Simulation summary

gas-phase reaction SiH3Cl + HF → SiH3F + HCl by transition-state theory on CCSD(T)//PBE0-D3(BJ) (remark: not checked against measurements; the barrier from the reactants' complex may be much higher) => log10(k_obs/s⁻¹) under pseudo-first-order conditions, 100 Pa co-reactant, 200 °C -9.2, log10(k_obs/s⁻¹) under pseudo-first-order conditions, 100 Pa co-reactant, 300 °C -6.9, log10(k_obs/s⁻¹) under pseudo-first-order conditions, 100 Pa co-reactant, 400 °C -5.3
(313) TB in C54 TiSi2, a < b < c setting by LAK + Landauer transport (remark: the same calculation in r2SCAN missed its lab check on pure metals' clean boundaries) => Sharvin-corrected specific resistance 1.77 fΩ m², mean electron reflection probability 53.3 %, area-normalized Landauer conductance 0.3009 ×10¹⁵ S/m²
H adsorbed on clean Ge(100)-p(2×2) with tilted dimers, 9.4 atoms/nm², removal of one surface atom as GeH4(g), 1.28 nm² surface cell by HSE06//r2SCAN+rVV10 (remark: not checked against measurements; a rebuilt layer, which a real surface needn't reach; an upper bound) => ΔE_rem (minimum over sites found, any ligands supplied by the surface) 3.32 eV
gaseous GaCl2, name: gallium dichloride by ωB97M-V without VV10//ωB97X-D3(BJ) (remark: not checked against measurements) => mean static electronic polarizability ⟨α⟩ 9.04 Å³
dried amorphous SiO2, with strained, exposed Si and 1.4 free OH per nm², reaction BuSH → SBu* + H* (by S-H scission, opening one of the surface's Si-O bonds; BuSH = butanethiol), 1.45 nm² cell, gas at 10 Pa by transition-state theory on HSE06-D3(BJ)//r2SCAN+rVV10 (remark: r2SCAN+rVV10 missed its lab check on sticking probabilities; one patch of a glass that a learned potential made; the slab has a lower form) => Arrhenius activation energy of the reaction from the adsorbed state at 250 °C 0.44 eV, log10[k(250 °C)/s⁻¹] for the adsorbed precursor state reacting 8.7, base-10 logarithm of the reverse rate coefficient in s⁻¹ at 250 °C 0.7, log10(forward TOF / s⁻¹) at 250 °C, without the back reaction 4.4
surface decomposition of SiH2OCH3* to SiHOCH3* + H* on the Si termination of TaSi2(10-12) by harmonic transition-state theory on optB88-vdW//rev-vdW-DF2 (remark: the same calculation in rev-vdW-DF2 missed its lab check on barriers; the surface itself rearranges) => log10 of the rate constant of the forward reaction in s⁻¹ at 200 °C 9.9, log10 of the rate constant of the forward reaction in s⁻¹ at 300 °C 10.5, log10 of the rate constant of the forward reaction in s⁻¹ at 400 °C 11.0, 300 °C reverse rate constant per site at unit coverages, log10(k/s⁻¹) 9.0
wurtzite-type ZnO(10-10), clean surface, etch step *OH + *OH → *O + H2O(g) (H2O forming from OH and a neighbouring OH; once the site has reacted with 2 HCl), 1.34 nm² surface cell by r2SCAN+rVV10 (remark: not checked against measurements; other bonds change too; the initial surface may have a lower form) => reaction energy to separated products at the most favourable site found 1.99 eV
gas-phase formation of WOCl3I and HCl from WOCl4 and HI by protonolysis by ωB97M-V//ωB97X-D3(BJ) (remark: this method missed its lab check on activation energies) => ΔH‡(298 K) relative to separated reactants on the singlet surface 50.8 kJ mol⁻¹
model native oxide of W: a-WO3, 4.1 OH nm⁻², reaction Hf(NMe2)4 → HfC8H24N4(H2)* (in which the surface's O-H bond parts, with what it took from the surface in brackets; Hf(NMe2)4 = tetrakis(dimethylamido)hafnium) at a full inhibitor layer of trimethoxy(propyl)silane (bound by Si(nPr)(OMe)3 + H* → SiC5H13O2* + CH4O; 2.0 per nm²), less one molecule per cell,, 1.46 nm² supercell, gas pressure 10 Pa by transition-state theory on optB88-vdW//r2SCAN+rVV10 (remark: not checked against measurements; from a constrained structure, not a true saddle; one patch of a glass that a learned potential made; with estimated vibrations) => log10[k(250 °C)/s⁻¹] for the adsorbed precursor state reacting -30.6
amorphous 2:2:1 indium-gallium-zinc oxide, In atom (neighbours O at 2.13, 2.21, 2.23, 2.26 and 2.31 Å; H at 1.82 Å; nearest metal In at 3.06 Å; 1.82 Å from the defect) at interstitial H (charge -1; as H on metal; nearest metals In at 1.8 Å, In at 2.1 Å, Ga at 3.3 Å, Zn at 3.4 Å and In at 3.6 Å) by HSE06 on r2SCAN geometries (remark: such values missed their lab check, which had only other elements; a learned potential made the glass; usually not the lowest form at this charge) => ¹¹⁵In NMR quadrupolar coupling parameter C_Q -213 MHz, EFG asymmetry parameter η 0.48
free-standing (110) slab of tetragonal (P42/nmc) HfO2 with 6 cation layers, hkl in the 3.6 × 3.6 × 5.2 Å cell setting, 4 H2O/26 Å² adsorbed on each face by r2SCAN on r2SCAN+rVV10 geometries (remark: not checked against measurements; some molecules are loosely bound and turn easily; sensitive to the arrangement of H) => unsigned vacuum potential jump ΔV_vac between opposite faces 0.01 eV
ionizing collision of an electron with a free SiHFI2 molecule producing SiHFI + I⁺ + 2e by ωB97M-V//ωB97X-D3(BJ) (remark: not checked against measurements) => minimum energy thermochemically required for the reaction at 0 K 13.46 eV
HCO(a) → CH(a) + O(a) on IrAl(110)-Al/Ir by harmonic transition-state theory on RPBE//rev-vdW-DF2 => log10 of the rate constant of the forward reaction in s⁻¹ at 200 °C -0.3, log10 of the rate constant of the forward reaction in s⁻¹ at 300 °C 2.0, log10 of the rate constant of the forward reaction in s⁻¹ at 400 °C 3.6, 300 °C reverse rate constant per site at unit coverages, log10(k/s⁻¹) 3.1
Zn-doped puckered SnS monolayer, Zn on the Sn sublattice, free-standing by r2SCAN+rVV10 (remark: one charge is never the lowest in HSE06 (negative U); such values missed their lab check) => (0/-) charge transition level above the VBM 1.92 eV, (0/-) charge transition level below the CBM -0.05 eV, position of the 0/-1 defect transition level relative to E_vac -3.03 eV, (-/2-) charge transition level above the VBM 2.00 eV, (-/2-) charge transition level below the CBM -0.13 eV, position of the -1/-2 defect transition level relative to E_vac -2.95 eV
wurtzite AlN with Mg on 16.7% of the cation sites and Si on 16.7% of the cation sites, (0001) film at +3% biaxial strain, one quasi-random Al32Mg8Si8N48 cell by r²SCAN (remark: not checked against measurements) => a-axis lattice constant 3.214 Å, cell length c 4.894 Å
carbon-bridged OSG (SiCOH) with bridging CH2:O = 1:3 (model Si32C16O48H32), one N2 molecule, bottleneck in one cell, ring of 8 Si + 2 C + 6 O, center 1.65 Å from the closest atom of the pristine glass, closest contact d(N–H) = 2.45 Å by r2SCAN+rVV10 (remark: not checked against measurements; the glass is a bond-switching model) => percolation barrier for permeation through the glass, measured from the free gas 0.53 eV, diffusion activation energy ED (maximum along the most favourable pathway through the glass, measured from the most stable site) 0.79 eV, zero-point energy correction to the permeation barrier 0.04 eV
bare AlN(10-10), band of the symmetric C-H stretch of CH3 bonded to N (2 modes per cell) at the reacting site after the step SiMe3(NMe2) → SiMe3* + NMe2*, cell area 0.9 nm² by r2SCAN+rVV10 (remark: not checked against measurements; the product may have lower forms) => IIR per cell (E ⊥ surface) 13 km/mol
free-standing (001) slab of tetragonal (P42/nmc) Hf0.5Zr0.5O2 with 6 cation layers, indexed using lattice parameters 3.6, 3.6 and 5.2 Å, alternating planes of hafnium and zirconium, uptake of 2 NH3 per 26 Å² cell on each face by r2SCAN+rVV10 (remark: not checked against measurements; it may have no barrier to the lower form; only metastable) => layer-averaged bond length for cation layer 1 (layer 1 outermost, both faces averaged) 2.105 Å, layer-averaged bond length for cation layer 2 (layer 1 outermost, both faces averaged) 2.126 Å, layer-averaged bond length for cation layer 3 (layer 1 outermost, both faces averaged) 2.137 Å
wurtzite AlN doped with Sc (16.7% of all cation sites), with the dopants filling adjacent c-planes in sequence, Al40Sc8N48 supercell, zero stress by r2SCAN+rVV10 => effective coordination of Al atoms 4.0, average first-shell bond length of Al 1.905 Å, effective coordination of Sc atoms 3.9, average first-shell bond length of Sc 2.028 Å, effective coordination of N atoms 3.9, average first-shell bond length of N 1.919 Å
gas-phase dissociative ionization e⁻ + BMe(OMe)2 → BMe(OMe) + OCH3⁺ (rearranged) + 2 e⁻ by r2SCAN-D4//ωB97X-D3(BJ) (remark: not checked against measurements) => minimum energy thermochemically required for the reaction at 0 K 12.83 eV
gaseous SnMe2(SMe), name: (methanethiolato)dimethyltin by ωB97M-V//ωB97X-D3(BJ) (remark: not checked against measurements) => adiabatic ionisation potential (AIP) 6.32 eV
Ni(tmeda)Cl2* + Al(CH3)2Cl* → Ni(tmeda)Cl* + Al(CH3)2Cl2* on the Al/Ni-terminated NiAl(110) surface, tmeda: tetramethylethylenediamine by rev-vdW-DF2 (remark: this method missed its lab check; the path may rise further; only an estimate, as no saddle converged; further bonds break past the saddle) => E_act vs. separately adsorbed reactants 0.48 eV
third transition state in the aqueous cleavage of the Si-O bond of SiF3-OB(OH)3⁻ (a cluster model of borosilicate glass) by OH⁻, 3 further explicit waters, etchant at 1 mol/L, associative path; at this point: 2 H transfers by ωB97M-V/SMD//B3LYP-D4 (remark: continuum solvation is poor at so high a charge) => WBI of the Si–O bond to the leaving group 0.52, intrinsic atomic orbital (IAO) charge on the Si center 1.93 e, IAO partial charge of the leaving oxygen atom -0.82 e
gas-phase ion-pair formation e⁻ + Ti(NH2)(NMe2) → Ti(NMe2)⁺ + NH2⁻ + e⁻ by B2GP-PLYP-D3(BJ)//ωB97X-D3(BJ) (remark: not checked against measurements; a structure keeps a stray imaginary mode; an electronic state is unsure) => minimum energy thermochemically required for the reaction at 0 K 9.34 eV